Calculated properties

| formula | space group | case | theory | bulk elastic modulus [GPa] |
|---|---|---|---|---|
| zinc-blende SiGe | F-43m | at 4.5 GPa | r2SCAN | 103 |